Simulation summary

We ran r2SCAN on NaClF4 (I-4m2) and found that its ΔE(VB1–VB2) is 0.61 eV.
We ran r²SCAN+U on Mn2P4O13 (C2221) and found that its E_form is -2.31 eV per atom.
When vanadium fluorophosphate (P-1) is calculated with r²SCAN+U, the Curie temperature is 12 K, the mean-field ordering temperature is 17 K, the paramagnetic Curie–Weiss temperature is 17 K, the spin wave (SW) bandwidth W_SW is 15 meV, the spin stiffness D is 28 meV Å² and the micromagnetic exchange stiffness is 0.13 pJ/m.
When Rb3Ba2NpSe6 (C2/m) is calculated with r²SCAN+rVV10, the principal component of the electric field gradient at the barium site is 6.05 ×10²¹ V/m², the quadrupole asymmetry parameter for barium is 0.07, the Ba quadrupolar coupling constant C_Q (absolute value) is 34.5 MHz and the highest zero-field quadrupole resonance frequency of the Ba nuclei is 17.3 MHz.
When AcGaZrO5 (C2/c) is calculated with r²SCAN shifted to the HSE06 gap, the long-wavelength refractive index is 1.93, the electronic part of the relative permittivity (ε_el) is 3.72, the refractive index at a wavelength of 589 nm is 1.96, the double refraction at long wavelengths is 0.036, the birefringence at a wavelength of 589 nm is 0.036 and the Abbe number is 43.
We ran r²SCAN+rVV10 shifted to the HSE06 gap on Be2(AsO4)(OH)·2H2O (P21/c) and found that its direct optical absorption onset E_onset at 1 μm⁻¹ is 7.26 eV, its theoretical absorption onset relative to the band gap is 0.51 eV, its direct optical absorption onset E_onset at 10 μm⁻¹ is 7.74 eV, its direct-transition absorption coefficient α(589 nm) is 0.00 per μm and its maximum theoretical PV efficiency for a 0.5-micrometer-thick absorber (direct absorption only) is 0.0 %.
We ran r2SCAN on Zr3CoAl3Si2 (P-62m) and found that its mean interband ε″ (800–2500 nm) is 28.
When Mg2TaMoO6 (P21/m) is calculated with r²SCAN+U, the avg. Bader vol. (Mg) is 5.0 Å^3, the avg. Bader vol. (Ta) is 8.9 Å^3, the avg. Bader vol. (Mo) is 12.2 Å^3 and the avg. Bader vol. (O) is 13.0 Å^3.